Computed values

When TlCaF3 (space group Pm-3m) is calculated with DFT-HSE06, the calculated energy gap is 5.8 eV.

We ran DFT-PBE on Rb2Se3Zr (space group Cmc2_1) and found that its D_calc is 3.83 g/cm^3, its energy relative to competing phases is -161 meV/atom and its cohesive energy is 3.97 eV per atom.

When HfN2Pa (space group R-3m) is calculated with DFT-r2SCAN, the D_calc is 13.80 g/cm^3, the energy relative to competing phases is -3 meV/atom, the cohesive energy is 7.43 eV per atom and the electronic DOS g(E_F) is 0.52 per eV per atom.

When CaGeMg (space group Pnma) is calculated with DFT-HSE06, the magnetic moment per atom is 0.0 Bohr magnetons per atom.

When O9Tc2V2 (space group Immm) is calculated with r2SCAN+U, the calculated energy gap is 0.4 eV.

We ran DFT-HSE06 on Li4Mg3HgAs4 (space group P-43m) and found that its calculated energy gap is 1.4 eV.

When CoO6Pb2Ta (space group I4mm) is calculated with DFT-r2SCAN, the magnetic moment per atom is 0.4 Bohr magnetons per atom.

We ran DFT-r2SCAN on AuBa3 (space group R-3) and found that its D_calc is 4.56 g/cm^3, its cohesive energy is 2.81 eV per atom and its electronic DOS g(E_F) is 1.081 per eV per atom.

When FeIK2O6 (space group R3) is calculated with DFT-r2SCAN, the formation enthalpy is -1.2 eV per atom.

We ran DFT-r2SCAN on Gd2O6S (space group C2/c) and found that its average volume per atom is 12 A^3/atom.

We ran r2SCAN+rVV10 on HfLiPS (space group P4/nmm) and found that its magnetic moment per atom is 0.0 Bohr magnetons per atom.

We ran DFT-r2SCAN on GaLiSe3Zn (space group Cm) and found that its average volume per atom is 23 A^3/atom.

When AlFe3Zr2 (space group R-3m) is calculated with DFT-r2SCAN, the average volume per atom is 15 A^3/atom.

We ran r2SCAN+D4 on F8N4S8 (space group I-4) and found that its magnetic moment per atom is 0.0 Bohr magnetons per atom.

When GdMgPt2 (space group Fm-3m) is calculated with DFT-r2SCAN, the D_calc is 12.44 g/cm^3, the energy relative to competing phases is 98 meV/atom, the cohesive energy is 5.27 eV per atom and the electronic DOS g(E_F) is 0.42 per eV per atom.

When GeO6PdTe (space group C2) is calculated with DFT-r2SCAN, the magnetic moment per atom is 0.0 Bohr magnetons per atom.